TiSe [P-6m2], (11-20) surface, 6.7 Å film; SevenNet-l3i5 (machine-learned potential); surface energy 0.90 J/m2
MoTi2Ge2Si4 [C222, #21], (001) face, 19.6 Å thick layer; PET-OMat-S (machine-learned potential); surface energy 1.74 J/m2
InPtSr [P213, #198], (001) face, 14.0 Å thick layer; HISS (remark: doubtful: it includes the strain energy of another functional's geometry); surface energy 0.79 J/m2
Ga5MnSc6 [Immm, #71], (001) face, 13.9 Å thick layer; SevenNet-l3i5 (machine-learned potential); surface energy 0.83 J/m2